PBEsol run on Zn₄S₃Te (P3m1), (11-20) surface plane, d_slab = 7.8 Å finished: mean distance to the nearest neighbour = 2.308 Å, distance between the film's outermost nuclei = 7.048 Å, shortest distance between two atoms = 2.242 Å